Calculated properties

Within r²SCAN, the Mn-Pt-Ni compound Mn<sub>2</sub>PtNi<sub>9</sub> (space group P-3m1, no. 164) is found to have a density of states within about 0.4 eV of the Fermi level of 0.813 states/eV per atom, a spin polarisation near the Fermi level of -53.24 % and a largest spin moment on one atom of 3.667 μB. A N atom occupying a B lattice site in AlB2-type ScB<sub>2</sub> (space group P6/mmm, no. 191) (1 in 16) was studied in r²SCAN, where its density of states within about 0.4 eV of the Fermi level equals 0.260 states/eV per atom. Within LDA, Ge<sub>6</sub>Si<sub>5</sub>C<sub>3</sub> (space group Cm, no. 8) is found to have a density of states within about 0.4 eV of the Fermi level of 0.068 states/eV per atom. Within HISS, a neutral missing Se atom (site 1 of 5) in Ta<sub>2</sub>Mo<sub>2</sub>S<sub>3</sub>Se<sub>5</sub> (space group P3m1, no. 156) (48-atom cell) is found to have a density of states within about 0.4 eV of the Fermi level of 0.314 states/eV per atom.